Within r2SCAN+rVV10 shifted to the HSE06 gap, C13H18ClNO2S in P-1 is found to have an onset of direct absorption at 1 per μm of 5.19 eV, a computed onset above band gap of 0.04 eV, an onset of direct absorption at 10 per μm of 5.19 eV, a direct absorption at 589 nm of 0.00 per μm and an efficiency of an ideal solar cell 0.5 μm thick by direct absorption of 0.0 %.

O9 P3 Y1 in Cc was studied in r2SCAN shifted to the HSE06 gap, where its onset of direct absorption at 1 per μm equals 8.48 eV, its computed onset above band gap equals 0.82 eV, its onset of direct absorption at 10 per μm equals 8.65 eV, its direct absorption at 589 nm equals 0.00 per μm and its efficiency of an ideal solar cell 0.5 μm thick by direct absorption equals 0.0 %.

Cd1 Cl9 Mn2 Rb3 in P-3m1 was studied in r2SCAN+U+rVV10 shifted to the HSE06 gap, where its onset of direct absorption at 1 per μm equals 4.49 eV, its computed onset above band gap equals 0.32 eV, its onset of direct absorption at 10 per μm equals 5.50 eV, its direct absorption at 589 nm equals 0.00 per μm and its efficiency of an ideal solar cell 0.5 μm thick by direct absorption equals 0.0 %.

C18H18O4 in P-1 was studied in r2SCAN+rVV10 shifted to the HSE06 gap, where its onset of direct absorption at 1 per μm equals 4.03 eV, its computed onset above band gap equals 0.13 eV, its onset of direct absorption at 10 per μm equals 4.03 eV, its direct absorption at 589 nm equals 0.00 per μm and its efficiency of an ideal solar cell 0.5 μm thick by direct absorption equals 0.0 %.

Within r2SCAN shifted to the HSE06 gap, Bi1 Li4 S8 Tb3 in R-3m (remark: 4f levels left out) is found to have an onset of direct absorption at 1 per μm of 3.44 eV, a computed onset above band gap of 0.66 eV, an onset of direct absorption at 10 per μm of 4.00 eV, a direct absorption at 589 nm of 0.00 per μm and an efficiency of an ideal solar cell 0.5 μm thick by direct absorption of 1.3 %.

Br1 F5 Sn3 in P21/c was studied in r2SCAN shifted to the HSE06 gap, where its onset of direct absorption at 1 per μm equals 3.97 eV, its computed onset above band gap equals 0.01 eV, its onset of direct absorption at 10 per μm equals 4.26 eV, its direct absorption at 589 nm equals 0.00 per μm and its efficiency of an ideal solar cell 0.5 μm thick by direct absorption equals 0.0 %.

CuCdCl4·4H2O in P-1 was studied in r2SCAN+rVV10 shifted to the HSE06 gap, where its onset of direct absorption at 1 per μm equals 3.80 eV, its computed onset above band gap equals 0.23 eV, its onset of direct absorption at 10 per μm equals 4.89 eV, its direct absorption at 589 nm equals 0.00 per μm and its efficiency of an ideal solar cell 0.5 μm thick by direct absorption equals 0.5 %.

KB5O6(OH)4·2H2O in Aea2 was studied in r2SCAN+rVV10 shifted to the HSE06 gap, where its onset of direct absorption at 1 per μm equals 8.24 eV, its computed onset above band gap equals 0.67 eV, its onset of direct absorption at 10 per μm equals 9.43 eV, its direct absorption at 589 nm equals 0.00 per μm and its efficiency of an ideal solar cell 0.5 μm thick by direct absorption equals 0.0 %.

Within r2SCAN+rVV10 shifted to the HSE06 gap, C10H8Ag3ClN2O4S2 in C2/c is found to have an onset of direct absorption at 1 per μm of 3.21 eV, a computed onset above band gap of 0.09 eV, an onset of direct absorption at 10 per μm of 3.82 eV, a direct absorption at 589 nm of 0.00 per μm and an efficiency of an ideal solar cell 0.5 μm thick by direct absorption of 2.7 %.

CsCm2Ti2NbO10 in Cm was studied in r2SCAN shifted to the HSE06 gap, where its onset of direct absorption at 1 per μm equals 4.29 eV, its computed onset above band gap equals 1.16 eV, its onset of direct absorption at 10 per μm equals 4.95 eV, its direct absorption at 589 nm equals 0.00 per μm and its efficiency of an ideal solar cell 0.5 μm thick by direct absorption equals 0.6 %.

Within r2SCAN+rVV10 shifted to the HSE06 gap, C8H12CdCl2N6O6 in P-1 is found to have an onset of direct absorption at 1 per μm of 4.05 eV, a computed onset above band gap of 0.04 eV, an onset of direct absorption at 10 per μm of 4.06 eV, a direct absorption at 589 nm of 0.00 per μm and an efficiency of an ideal solar cell 0.5 μm thick by direct absorption of 0.0 %.

Within r2SCAN+rVV10 shifted to the HSE06 gap, O14 P4 Sn3 in P-1 is found to have an onset of direct absorption at 1 per μm of 4.84 eV, a computed onset above band gap of 0.28 eV, an onset of direct absorption at 10 per μm of 5.66 eV, a direct absorption at 589 nm of 0.00 per μm and an efficiency of an ideal solar cell 0.5 μm thick by direct absorption of 0.0 %.